Simulation summary

Q: What does r2SCAN give for the CsCl-type NiAl Σ3 (111)[1-10] symmetric tilt boundary with P replacing Al (number of solute atoms per unit GB area = 1.76 nm⁻²)?
A: The min. P-Ni interatomic distance, d_min is 2.25 Å, the Bader charge of the P solute is -0.51 e and the solute-induced expansion normal to the boundary (relative to the clean boundary) is 0.00 Å.

Q: What does r2SCAN give for migration of the P interstitial in nickel monosilicide (Pnma) (at rest P takes a site of Ni and pushes that atom out, at the highest saddle for diffusion within the (001) plane, P next to 4 Ni and 2 Si, host Ni displaced off the lattice sites)?
A: The closest P-Ni contact is 2.01 Å, the closest P-Si contact is 2.16 Å and the distance from P to the nearest ideal Ni lattice site (vacant) is 0.94 Å.